Simulation summary

monoclinic ZrO2 (space group #14), Mg-on-Zr substitution paired with an O vacancy, charge -1, spin 1/2, on the O site with 3 Zr at a mean 2.09 Å, about C1 symmetry, nucleus: Zr with 6 O at 2.04 to 2.26 Å, with the most spin / r2SCAN on HSE06 geometries (remark: hardly checked against measurements for such a metal; much of the isotropic part may be the PAW potential's error; the isotropic part is numerically unsure by about 3 MHz; the orbital term is left out, and may be large; the isotropic part lacks core polarization; in a test radical the isotropic part was over 25% off the all-electron value) / isotropic ⁹¹Zr hyperfine coupling a -97.4 MHz
In2O3 (cubic, Ia-3) with a substitutional Ta content of 4.8×10²⁰/cm³ (1.56% of In lattice sites), charge-neutral periodic doping, site bonded to 6 oxygen atoms, cell fixed to the undoped r2SCAN lattice, dopant site symmetry 2, no spin-orbit interaction / LAK on r2SCAN geometries (remark: the same calculation in HSE06 missed its lab check; another form is close in energy, and other methods may prefer it) / Fermi level above the valence band edge 3.095 eV / rise of the absorption edge 1.190 eV / optical effective mass of the electrons 0.398 m_e / unscreened plasma energy 1.82 eV
one adsorbed O atom on an W(211) substrate / transition-state theory on PBEsol (remark: the same calculation in r2SCAN+rVV10 missed its lab check on barriers) / rate per path of hopping in the second easiest direction (25 °C) 5e-15 s⁻¹ / rate per path of hopping in the second easiest direction (100 °C) 1.4e-09 s⁻¹ / rate per path of hopping in the second easiest direction (250 °C) 0.0024 s⁻¹ / rate per path of hopping in the second easiest direction (400 °C) 6.7 s⁻¹
amorphous Ga-Zn mixed oxide with a molar Ga-to-Zn ratio of 2:1, Ga atom (bonded to 4 O; 3.65 Å from the defect) at an O vacancy (charge 0; the missing O was bonded to 2 Ga and 1 Zn; nearest metals Zn at 1.5 Å, Ga at 1.6 Å, Ga at 1.8 Å, Ga at 3.1 Å and Ga at 3.3 Å) / HSE06 on r2SCAN geometries (remark: such values missed their lab check; a learned potential made the glass) / quadrupole coupling C_Q of ⁷¹Ga 15.9 MHz